Computed values

Q: What does r²SCAN+U+rVV10 give for FeCoHoCl7 (No. 186)?
A: The density is 3.17 g/cm³ and the energy above competing phases is 206 meV/atom.

Task: estimate the r2SCAN meta-GGA result for Tl5Ni2Sc4 (No. 10).
Answer: net magnetic moment 0.00 μB per atom